Relaxed structures from a DFT study of the gas-phase addition W((CH3)3CN)2(N(CH3)2)2 + N2H4 → W((CH3)3CNH)((CH3)3CN)(N(CH3)2)2(NH2NH)

They can include metastable forms and fragments. Learned potentials proposed many of the starting structures.

A free molecule (12 C, 34 H, 6 N and 1 W atoms, singlet), relaxed in ωB97X-D3(BJ):
53
pbc="F F F"
W -0.319 -0.646 -0.269
C -0.2 -0.153 3.91
H -1.236 -0.452 3.691
H -0.21 0.524 4.78
H 0.364 -1.059 4.186
C 0.433 0.519 2.681
C -0.345 1.791 2.329
H -0.214 2.54 3.126
H -1.418 1.595 2.218
H 0.023 2.218 1.383
C 1.883 0.915 3.007
H 1.928 1.601 3.868
H 2.347 1.41 2.139
H 2.485 0.023 3.253
N 0.473 -0.431 1.559
H 1.289 -1.019 1.659
C 0.274 2.809 -2.109
H -0.719 2.737 -2.578
H 0.845 3.592 -2.632
H 0.145 3.114 -1.059
C 1.015 1.467 -2.193
C 1.118 1.02 -3.658
H 1.666 1.767 -4.255
H 1.647 0.059 -3.736
H 0.113 0.894 -4.089
C 2.41 1.6 -1.563
H 2.32 1.911 -0.511
H 3.015 2.345 -2.105
H 2.937 0.635 -1.587
N 0.273 0.48 -1.447
C -2.686 1.313 -0.297
H -3.57 0.97 -0.864
H -2.021 1.857 -0.974
H -3.032 2.01 0.491
N -1.997 0.182 0.287
C -2.851 -0.546 1.208
H -2.313 -1.398 1.646
H -3.185 0.11 2.033
H -3.74 -0.933 0.682
C 0.876 -3.353 0.345
H 0.419 -4.179 -0.238
H 0.236 -3.173 1.221
H 1.858 -3.717 0.707
N 1.024 -2.145 -0.444
C 1.859 -2.38 -1.603
H 2.044 -1.444 -2.143
H 2.836 -2.811 -1.31
H 1.392 -3.094 -2.315
N -1.503 -2.067 -1.111
H -1.045 -2.843 -1.572
N -2.81 -1.84 -1.623
H -3.369 -2.679 -1.502
H -2.765 -1.646 -2.62

The reactants' complex (12 C, 34 H, 6 N and 1 W atoms, singlet), relaxed in ωB97X-D3(BJ):
53
pbc="F F F"
W -0.696 -0.453 0.236
C 0.679 3.13 -0.151
H 0.757 4.221 -0.284
H 1.422 2.647 -0.803
H 0.925 2.888 0.894
C -0.737 2.642 -0.485
C -1.756 3.296 0.461
H -2.775 2.95 0.225
H -1.533 3.024 1.504
H -1.73 4.394 0.37
C -1.084 2.978 -1.944
H -2.088 2.601 -2.195
H -1.071 4.068 -2.105
H -0.358 2.522 -2.633
N -0.826 1.212 -0.315
C 2.282 -0.88 2.84
H 1.801 0.049 3.183
H 1.748 -1.732 3.288
H 3.322 -0.893 3.205
C 2.242 -0.964 1.307
C 2.99 0.227 0.695
H 4.056 0.205 0.977
H 2.92 0.207 -0.403
H 2.555 1.172 1.047
C 2.868 -2.286 0.836
H 2.828 -2.359 -0.262
H 3.921 -2.358 1.151
H 2.317 -3.141 1.257
N 0.86 -0.942 0.893
C -1.695 -1.174 -2.571
H -1.837 -0.086 -2.579
H -1.048 -1.452 -3.425
H -2.679 -1.656 -2.724
N -1.096 -1.593 -1.316
C -0.844 -3.024 -1.261
H -1.788 -3.599 -1.302
H -0.213 -3.35 -2.11
H -0.325 -3.289 -0.328
C -3.331 -0.158 1.559
H -3.467 0.322 0.58
H -4.112 -0.934 1.669
H -3.5 0.608 2.34
N -2.003 -0.739 1.669
C -1.781 -1.395 2.943
H -0.764 -1.804 2.989
H -2.499 -2.223 3.093
H -1.91 -0.686 3.784
N 1.473 0.35 -2.847
H 1.023 0.652 -1.988
H 0.796 0.473 -3.59
N 1.785 -1.044 -2.787
H 2.756 -1.128 -2.513
H 1.22 -1.498 -2.075
